r2SCAN gives Ca₂PN₃ (Cmce) a magnetic moment of 0.0 Bohr magnetons per atom.